{"formula": "RhF₃ (rhodium fluoride)", "sg": "R-3c, no. 167", "case": "neutral Rh vacancy, 32-atom cell", "xc": "DFT-PBEsol", "average outward displacement of the defect's nearest neighbors [angstrom]": 0.084, "maximum host-atom displacement [angstrom]": 0.127}
{"formula": "Bi₂SeS₂", "sg": "Pnma, no. 62", "xc": "PET-OMat-S (machine-learned potential)", "frequency of the highest optical mode at Γ in the computed cell [cm-1]": 274.8}
{"formula": "(010) ordered PtGe₀.₅Si₀.₅ surface", "sg": "Pmc2₁, no. 26", "case": "12.2 Å film", "xc": "DFT-PBE", "mean NN distance [angstrom]": 2.420, "vertical distance between the film's topmost and bottommost nuclei [angstrom]": 10.69, "minimum distance between any two atoms [angstrom]": 2.341}
{"formula": "ordered HgS₀.₅Te₀.₅", "sg": "R3m, no. 160", "case": "P-on-S substitution, 1 in 7", "xc": "DFT-PBEsol", "density of states N(E) averaged over approximately E_F ± 0.4 eV [states/eV per atom]": 0.210}
{"formula": "(001) C54-TiSi₂ surface", "case": "4.3 Å film", "xc": "DFT-PBEsol", "surface energy σ [J/m2]": 2.1}
{"formula": "GaAs (gallium arsenide)", "case": "(110) surface plane, 4.0 Å film", "xc": "DFT-r2SCAN", "remark": "doubtful: it includes the strain energy of another functional's geometry", "surface energy σ [J/m2]": 0.6, "measured": "surface energy = 0.86 J/m² (zinc-blende, (110) face)"}
{"formula": "ordered Si₁.₅Ge₁.₅N₄", "sg": "Pm, no. 6", "xc": "DFT-HSE06", "remark": "doubtful: it includes the strain energy of another functional's geometry", "ΔE_mix vs. P63/m Si₃N₄ and P63/m Ge₃N₄ [meV atom⁻¹]": 17.30}
{"formula": "SnSSe", "sg": "C2/m", "xc": "PBE+D3", "remark": "doubtful: it includes the strain energy of another functional's geometry", "heat of formation [eV atom⁻¹]": -0.4}